compound & symmetry & system & functional & remark & result \\
\hline
Mo3SeTe7W & #6 & two-dimensional crystal, 1-layer & PBE+D3(BJ) & - & nearest-neighbor distance averaged over all atoms 2.704 Å; separation of the outermost nuclei along the surface normal 10.67 Å; a-axis length 3.422 Å; cell parameter along the b axis 6.218 Å \\
Mn-Fe compound MnFe2 & #164 & (0001) facet, d_slab = 11.9 Å & DFT-PBEsol & doubtful & nearest-neighbor distance averaged over all atoms 2.278 Å; slab thickness between the outermost nuclei 10.86 Å; minimum distance between any two atoms 2.135 Å \\
ordered ZnS0.5Te0.5 (11-20) surface & #160 & d_slab = 6.1 Å & DFT-PBEsol & - & nearest-neighbor distance averaged over all atoms 2.354 Å; slab thickness between the outermost nuclei 4.696 Å; minimum distance between any two atoms 2.249 Å \\
CuBiOTe & P4/nmm & (100) surface, 8.1 Å film & DFT-PBE & - & nearest-neighbor distance averaged over all atoms 2.354 Å; slab thickness between the outermost nuclei 6.319 Å; minimum distance between any two atoms 2.134 Å \\
lithium gallium aluminum oxide Li2GaAlO4 & #12 & (010) facet, d_slab = 7.1 Å & DFT-PBEsol & - & nearest-neighbor distance averaged over all atoms 1.896 Å; slab thickness between the outermost nuclei 5.833 Å; minimum distance between any two atoms 1.754 Å \\
rock salt lanthanum monotelluride (110) surface & #225 & d_slab = 11.3 Å & DFT (r2SCAN) & - & nearest-neighbor distance averaged over all atoms 3.178 Å; slab thickness between the outermost nuclei 9.437 Å; minimum distance between any two atoms 3.080 Å \\
tantalum niobium carbide TaNbC & #156 & (11-20) facet, d_slab = 6.2 Å & DFT-PBEsol & - & nearest-neighbor distance averaged over all atoms 2.103 Å; slab thickness between the outermost nuclei 4.540 Å; minimum distance between any two atoms 2.071 Å \\
HfS2Se2Zr & #10 & two-dimensional crystal, 2 layers thick & PBE+D3(BJ) & - & nearest-neighbor distance averaged over all atoms 2.584 Å; separation of the outermost nuclei along the surface normal 9.222 Å; mean layer spacing 5.963 Å \\
FeSi-type AlPd (001) surface & - & d_slab = 4.9 Å & DFT-PBE & - & nearest-neighbor distance averaged over all atoms 2.540 Å; slab thickness between the outermost nuclei 3.114 Å; minimum distance between any two atoms 2.528 Å \\
La-Cd compound LaCd & - & (110) slab, thickness of about 11 Å, with substitution of the outermost Cd by Hg & DFT-PBEsol & - & nearest-neighbor distance averaged over all atoms 3.246 Å; separation of the outermost nuclei along the surface normal 8.269 Å; distance from a substituted site to the nearest host atom in the film 3.257 Å \\
AsGaInSb (11-20) surface & #160 & d_slab = 8.8 Å & DFT-PBE & - & nearest-neighbor distance averaged over all atoms 2.606 Å; slab thickness between the outermost nuclei 7.756 Å; minimum distance between any two atoms 2.506 Å \\
AlOCl & Pmmn & sheet, 3 layers & r2SCAN+D3(BJ) & - & nearest-neighbor distance averaged over all atoms 2.001 Å; separation of the outermost nuclei along the surface normal 20.56 Å; mean layer spacing 7.787 Å \\
wurtzite ZnSe & P63mc & (10-10) surface, 3.4 Å film & DFT-PBEsol & - & nearest-neighbor distance averaged over all atoms 2.369 Å; slab thickness between the outermost nuclei 1.676 Å; minimum distance between any two atoms 2.369 Å \\
cobalt nickel silicide CoNiSi4 & #141 & (110) facet, d_slab = 3.8 Å & DFT-PBEsol & - & nearest-neighbor distance averaged over all atoms 2.282 Å; slab thickness between the outermost nuclei 2.069 Å; minimum distance between any two atoms 2.269 Å \\
ordered Hg0.5Zn0.5S (11-20) surface & #156 & d_slab = 3.9 Å & DFT-PBEsol & - & nearest-neighbor distance averaged over all atoms 2.297 Å; slab thickness between the outermost nuclei 2.562 Å; minimum distance between any two atoms 2.244 Å \\
NbNiSi & F-43m & (110) surface, 4.0 Å film & DFT-PBEsol & - & nearest-neighbor distance averaged over all atoms 2.351 Å; slab thickness between the outermost nuclei 2.031 Å; minimum distance between any two atoms 2.310 Å \\
MoReS2Te2 & #8 & two-dimensional crystal, 2 layers thick & PBE+D3(BJ) & - & nearest-neighbor distance averaged over all atoms 2.485 Å; separation of the outermost nuclei along the surface normal 10.55 Å; mean layer spacing 6.620 Å \\
strontium nickel arsenide SrNi2As2 & #139 & (101) facet, d_slab = 11.4 Å & DFT-PBEsol & - & nearest-neighbor distance averaged over all atoms 2.452 Å; slab thickness between the outermost nuclei 10.64 Å; minimum distance between any two atoms 2.273 Å \\
zirconium nitride (ZrN) & #194 & (10-10) facet, d_slab = 11.0 Å & DFT-PBEsol & - & nearest-neighbor distance averaged over all atoms 2.234 Å; slab thickness between the outermost nuclei 9.607 Å; minimum distance between any two atoms 2.189 Å \\
InBr & Cmcm & sheet, 2 layers & rev-vdW-DF2 & - & nearest-neighbor distance averaged over all atoms 3.026 Å; separation of the outermost nuclei along the surface normal 9.715 Å; mean layer spacing 6.171 Å \\
thortveitite-type indium germanate (110) surface & - & d_slab = 10.6 Å & DFT-PBE & - & nearest-neighbor distance averaged over all atoms 1.847 Å; slab thickness between the outermost nuclei 9.926 Å; minimum distance between any two atoms 1.759 Å \\
gallium oxide (Ga2O3) & - & (0001) slab, thickness of about 9 Å, with substitution of the outermost Ga by Y & DFT-PBEsol & - & nearest-neighbor distance averaged over all atoms 1.925 Å; separation of the outermost nuclei along the surface normal 8.155 Å; distance from a substituted site to the nearest host atom in the film 2.034 Å \\
Ni & - & (0001) film, about 8 Å thick, with Pd for the outermost Ni & DFT (LDA) & - & nearest-neighbor distance averaged over all atoms 2.410 Å; separation of the outermost nuclei along the surface normal 6.379 Å; distance from a substituted site to the nearest host atom in the film 2.617 Å \\
barium yttrium tantalate (Ba2YTaO6) & #225 & (110) facet, d_slab = 12.0 Å & DFT-PBE & - & nearest-neighbor distance averaged over all atoms 2.168 Å; slab thickness between the outermost nuclei 11.41 Å; minimum distance between any two atoms 1.867 Å \\